Calculated properties

HSE06 on r2SCAN geometries predicts that an H atom (neighbours Ga at 1.58 Å (which has 4 O), Ga at 2.15 Å (4 O), In at 2.24 Å (5 O); nearest O at 2.38 and 2.39 Å) at interstitial H (charge -1; as H on metal; nearest metals Ga at 1.6 Å, Ga at 2.2 Å, In at 2.2 Å, Ga at 2.8 Å and Zn at 3.0 Å) in amorphous InGaZnO4 (cooled at 270 K/ps) (remark: such values missed their lab check, which had only other elements; a learned potential made the glass; usually not the lowest form at this charge) has a NQCC C_Q for ²H of 0.070 MHz and a quadrupolar asymmetry parameter ηQ of 0.35.